| Compound | Symmetry | Functional | Remark | Result |
|---|---|---|---|---|
| cubic TbHg (100) on orthorhombic SrCaGe (100) | - | r2SCAN+rVV10 | this method failed a lab check: work of separation | work per unit area to separate the interface into two free surfaces 1.12 J m-2 |
| Ti8W7 | P42/mnm | r²SCAN | - | cell volume per atom 16.2 Å3/atom |
| tetragonal Ba2ZrO4 (001) covered by orthorhombic RuB2 (110) | - | r2SCAN+rVV10 with HSE06 band edges | this method failed a lab check: a barrier's change between two metals on one substrate | electron barrier height 2.02 eV; hole barrier height 2.59 eV |
| Pbam Pb3O4(110) on Fm-3m SrF2(111) | - | r2SCAN+rVV10 | - | work per unit area to separate the interface into two free surfaces 0.282 J m-2; shortest nearest-neighbour distance across the interface 2.66 angstrom; interface dipole potential 0.187 eV |
| BaO (110) covered by Au (111) | - | r2SCAN+rVV10 | this method failed a lab check: a work of adhesion's change between two substrates | reversible work per unit area to separate the interface into two free surfaces 0.970 J m-2; adhesion work (no more than twice the surface energy of the metal) 0.973 J m-2; contact angle (CA) 102 deg |
| tetragonal Zr2Ni (110) on tetragonal Sr2ZnN2 (001), coincidence cell 3 | - | r2SCAN+rVV10 | - | shortest nearest-neighbour distance across the interface 1.78 angstrom; interface dipole potential 2.83 eV |
| cubic Ag (111) on tetragonal AgGaTe2 (101) | - | r2SCAN+rVV10 | this method failed a lab check: work of separation | work per unit area to separate the interface into two free surfaces 0.984 J m-2 |
| cubic Ir (110) on cubic VIr3 (110), coincidence cell 2 | - | r2SCAN+rVV10 | - | work per unit area to separate the interface into two free surfaces 7.48 J m-2; shortest nearest-neighbour distance across the interface 2.67 angstrom; contact potential difference Φ(Ir) − Φ(VIr3) 0.814 eV |
| cubic PbF2 (110) on cubic AlSb (110) | - | r2SCAN+rVV10 | - | work per unit area to separate the interface into two free surfaces 1.26 J m-2; shortest nearest-neighbour distance across the interface 1.74 angstrom; interface dipole potential -1.23 eV |
| bilayer with ZrSSe on top of PtSe2 | - | r2SCAN+rVV10 with HSE06 band edges | - | conduction band offset of ZrSSe with respect to PtSe2 -0.781 eV |
| rhombohedral RbDyS2 (0001) on orthorhombic Ta3N5 (001) | - | r2SCAN+rVV10 | - | work per unit area to separate the interface into two free surfaces 0.257 J m-2; shortest nearest-neighbour distance across the interface 3.27 angstrom; interface dipole potential -1.68 eV |
| bilayer with HfSSe on top of ZrSSe | - | r2SCAN+rVV10 with HSE06 band edges | this method failed a lab check: barrier for holes | valence band offset of ZrSSe with respect to HfSSe -0.117 eV |
| R-3m Y2C(10-14) on Pmc21 ScAlN2(010) [wurtzite (10-10)] | - | r2SCAN+rVV10 | - | shortest nearest-neighbour distance across the interface 2.26 angstrom; interface dipole potential 1.50 eV |
| hexagonal YSi2 (11-20) on rhombohedral InSe (0001) | - | r2SCAN+rVV10 | - | shortest nearest-neighbour distance across the interface 3.07 angstrom; interface dipole potential -0.317 eV |
| Ta-ended ε-TaN-structured TaN (0001) covered by TiN (001) | - | r2SCAN+rVV10 | - | reversible work per unit area to separate the interface into two free surfaces 3.67 J m-2; metal–substrate distance 2.07 angstrom |
| Sc3Ni2Si3 | Cmcm, #63 | r²SCAN | - | shear modulus 82 GPa; Young's modulus 203 GPa |